A surface Zn atom (bonded to 2 O and 2 F, and to Cl of the adsorbate; 2.7 Å below the adsorbate-free surface's top heavy atom) beside reacted MoO2Cl2 (split into ClMoO2 (on F, O and Zn) and Cl (on Zn)) on fluorinated wurtzite ZnO(10-10), with 11.9 F per nm² (coverage 0.75 per nm²) was studied in r²SCAN ΔSCF on r²SCAN+rVV10 geometries (remark: its lab check passed, but had no case like this; the surface is metastable, as it has a lower form; other products may be lower), where its Zn 2p3/2 relative binding energy (substrate line set to zero) equals 0.77 eV, its initial-state contribution to the Zn 2p3/2 core-level shift relative to the substrate peak equals 0.45 eV and its final-state relaxation term in BE(Zn 2p3/2) − BE(substrate Zn 2p3/2) equals 0.32 eV.

A surface Zn atom (bonded to 3 O, and to F of the adsorbate; 1.2 Å below the adsorbate-free surface's top heavy atom) beside reacted MoF6 (turned into F6MoO (with O from the slab, on In and Zn)) on OH-terminated amorphous InGaZnO$_4$ (6.9 OH nm⁻²) (coverage 0.86 per nm²) was studied in r²SCAN ΔSCF on r²SCAN+rVV10 geometries (remark: its lab check passed, but had no case like this; one small patch, and a learned potential made the glass; the surface is metastable, as it has a lower form; other products may be lower), where its Zn 2p3/2 relative binding energy (substrate line set to zero) equals 1.13 eV, its initial-state contribution to the Zn 2p3/2 core-level shift relative to the substrate peak equals 0.77 eV and its final-state relaxation term in BE(Zn 2p3/2) − BE(substrate Zn 2p3/2) equals 0.36 eV.